triclinic AgHgI2 (P-1) | r2SCAN with spin–orbit coupling | valence spin splitting: 0.00 meV | valence spin splitting coefficient α: 0.00 eV Å | conduction spin splitting: 0.00 meV | conduction spin splitting coefficient α: 0.00 eV Å
AmCm3(PO4)4 (Cm) | r2SCAN meta-GGA | distance to the next valence band of its spin: 0.03 eV | distance to the valence top of the other spin: 0.01 eV
monoclinic Na2CrHf2Te6 (C2/m) | r2SCAN+rVV10 | nearest neighbours (Cr–Te): 2.80 Å | nearest neighbours (Hf–Te): 2.86 Å | nearest neighbours (Na–Te): 3.16 Å
Rb2AgMgCl5 (Cmc21) | r2SCAN+rVV10 | electrons per atom (filled shells, Rb 4p): 6.0 | band centre from the valence band top (filled shells, Rb 4p): -9.57 eV | electrons per atom (filled shells, Ag 4d): 9.9 | band centre from the valence band top (filled shells, Ag 4d): -1.90 eV | electrons per atom (filled shells, Cl 3p): 5.7 | band centre from the valence band top (filled shells, Cl 3p): -2.48 eV